Simulation summary

C (Fd-3m, no. 227), substitutional molybdenum impurity (Mo_C)
functional: HSE06
nearest-neighbor Mo-C distance (charge state -1): 1.85 Å
displacement of Mo from the lattice site in charge state -1: 0.00 Å

4H-SiC, molybdenum on the silicon site (Mo_Si), at the 2a Wyckoff position with 4 C nearest neighbours, average distance 1.88 Å
functional: r²SCAN
nearest-neighbor Mo-C distance (charge state +1): 1.99 Å
displacement of Mo from the lattice site in charge state +1: 0.06 Å
nearest-neighbor Mo-C distance (charge state 0): 2.04 Å
displacement of Mo from the lattice site in charge state 0: 0.09 Å